First-principles data

| Formula | Theory | Remark | Adsorbate net charge from Bader charge analysis [e] | ΔΦ upon adsorption (1 adsorbate per 1.12 nm²) [eV] | Highest unscaled harmonic adsorbate frequency ω_max [1/cm] |
|---|---|---|---|---|---|
| Ta(NH2)I3 on N-terminated ε-TaN(10-11) | rev-vdW-DF2 | some starts fell apart, so it may be short-lived | -0.55 | -0.14 | 3427 |